Simulation summary

barium strontium indium oxide BaSr2In4O9 (space group R32, #155) | MACE-MPA-0+D3(BJ) (machine-learned potential) | volume 15.2 Å³ per atom
SnGe3Si8 (space group P3m1, #156) | HISS+SOC | theoretical smallest direct gap 1.072 eV